Calculated properties

hydroxylated α-cristobalite SiO2(101) (single silanols, 4.9 OH/nm²), band of the symmetric C-H stretch of CH3 bonded to N (4 modes per cell) at the reacting site after the step Hf-O-H* + SiH(NMe2)3 → Hf-O-SiH(NMe2)2* + HNMe2 (earlier: HfCl4 binds at O-H and loses Cl as HCl, then H2O replaces the grafted group's Cl with OH, releasing HCl (three times)), 1.6 nm² cell | DFT-PBEsol (remark: not checked against measurements; the product may have lower forms) | infrared intensity (per cell, field normal to the surface): 97 km/mol